Computed values

Formula; System; Method; Remark; Result
bare Ru(0001); "tetrakis(dimethylamido)hafnium adsorbed on a full inhibitor layer of N,N-dimethylaniline (bound by PhNMe2 → C8H10N* + ½ H2; 1.9 per nm²), less one molecule per cell,, 1.57 nm² cell"; transition-state theory on r2SCAN+rVV10; "not checked against measurements; with estimated vibrations"; "Arrhenius activation energy of molecular desorption at 250 °C 2.58 eV; log10 of the pre-exponential for desorption of the adsorbed molecule without reaction, in s⁻¹, at 250 °C 23.6; log10 k_des (k_des in s⁻¹) for desorption of the intact molecule at 150 °C -7.2; log10 k_des (k_des in s⁻¹) for desorption of the intact molecule at 250 °C -1.3; log10 k_des (k_des in s⁻¹) for desorption of the intact molecule at 350 °C 2.7"
HCl/m-WO3(001) (clean surface); molecular adsorption, coverage 0.92 nm⁻²; r2SCAN+rVV10; not checked against measurements; adsorption energy E_ads (negative = exothermic) -0.65 eV
wz-AlN with a cation-site B concentration of 8.33%; (0001) film, biaxial strain ε = -3%, one Al44B4N48 quasirandom cell, no domain walls; r2SCAN+rVV10; -; "clamped-ion contribution to the piezoelectric constant e33 -0.60 C/m2; e33, ionic part 1.30 C/m2; clamped-ion component C33 of the elastic tensor 559 GPa"
bare W(100) slab; one impact of a neutral 8 eV He atom, incident along the normal, on a line that passes 1.81 Å from W at the top and 1.89 Å from W at the top, slab at 0 K, at the moment of the greatest force on the projectile; r2SCAN+rVV10 on r2SCAN geometries; "not checked against measurements; one trajectory, not a mean"; potential energy relative to the slab at rest and the projectile at infinity 7.36 eV
O at the Σ5 (001) twist grain boundary in fcc Rh; one solute atom per 0.72 nm²; PBEsol; only its sign in r2SCAN was checked against measurements; free-surface minus interface segregation energy per solute atom (Rice-Wang, negative = embrittling), with the most stable site on either fracture surface -2.42 eV
a-InGaZnO4 with an OH site density of 6.9 sites/nm²; "reaction O-[C3H9Si]* + Hf(NMe2)4 → O-Hf(NMe2)3* + [C3H9Si]NMe2 (Hf(NMe2)4 = tetrakis(dimethylamido)hafnium) at a full inhibitor layer of (dimethylamino)trimethylsilane (bound by SiMe3(NMe2) + H* → SiC3H9* + C2H7N; 3.4 per nm²), lateral cell area 1.16 nm², under 10 Pa of gas"; transition-state theory on optB88-vdW//r2SCAN+rVV10; "not checked against measurements; from a constrained structure, not a true saddle; one patch of a glass that a learned potential made; the slab has a lower form; with estimated vibrations"; "log10 of the site-normalized net reaction rate in s⁻¹ at 150 °C, with competing channels neglected -28.9; log10 of the site-normalized net reaction rate in s⁻¹ at 250 °C, with competing channels neglected -24.5; log10 of the site-normalized net reaction rate in s⁻¹ at 350 °C, with competing channels neglected -21.5"
SiBrI3 surface species on a Mo3Si(110) slab with silicon termination; -; rev-vdW-DF2; this method missed its lab check on binding energies; "ΔG of adsorption at 200 °C and a pressure of 10 Pa, harmonic adsorbate model -1.11 eV; ΔG of adsorption at 300 °C and a pressure of 10 Pa, harmonic adsorbate model -0.83 eV; ΔG of adsorption at 400 °C and a pressure of 10 Pa, harmonic adsorbate model -0.56 eV"
clean NiO(100) surface; reaction Ni(HCOO)* + HCOOH(g) → Ni(HCOO)2* + H* (on O) at a top Ni atom (originally bonded to 5 O), cell area 1.38 nm²; HSE06-D3(BJ)//r2SCAN+rVV10; not checked against measurements; ΔE of ligand uptake -0.68 eV